| Crystal | System | Theory | Remark | Ionization potential [eV] |
|---|---|---|---|---|
| tin(II) telluride | two-dimensional structure, +0.75% in-plane uniaxial strain perpendicular to the shortest lattice vector | HSE06@PBE | doubtful: the k-points may have missed a band edge, or a crossing of bands | 4.0 |
| GeBiSbTe4 | two-dimensional structure | GGA-PBEsol | doubtful | 5.1 |
| Ca2SnSe6O | two-dimensional structure | GGA-PBE | doubtful | 6.0 |
| ScTeCl | two-dimensional structure, -2% uniaxial strain along the shortest lattice vector | HSEsol | - | 7.6 |
| In3AlGa2Se6 | two-dimensional structure, strained +2.4% along both in-plane axes | PW91 | doubtful | 5.8 |
| ZrPtS4 | two-dimensional structure, +1.6% uniaxial strain along the shortest lattice vector | SCAN | - | 6.4 |
| AlCl3 | sheet, +1% biaxial strain in its plane | GGA-PBE | - | 8.0 |
| GeSSe | two-dimensional structure, strained +2% along both in-plane axes | GGA-PBE | doubtful | 6.3 |
| ordered W0.5Mo0.5S1.25Se0.75 | two-dimensional structure, +1.2% in-plane uniaxial strain perpendicular to the shortest lattice vector | optB88-vdW | doubtful | 5.3 |
| AsSbSTe2 | two-dimensional structure, strained -1.5% along both in-plane axes | LAK | doubtful | 6.0 |
| arsenic tritelluride | two-dimensional structure, strained -0.8% along both in-plane axes | PBE0@PBE | - | 5.1 |
| vanadium diselenide | two-dimensional structure | HSEsol | - | 6.3 |
| ordered In0.75Ga0.25Se0.75S0.25 | two-dimensional structure | r²SCAN | doubtful | 6.3 |
| chromium sulfide bromide | two-dimensional structure, +2.4% in-plane uniaxial strain perpendicular to the shortest lattice vector | r²SCAN | - | 6.7 |
| ScSbSeTe2 | sheet | revTPSS | doubtful | 5.8 |
| Mg2H2O3 | sheet, +3% biaxial strain in its plane | DFT-LDA | - | 3.8 |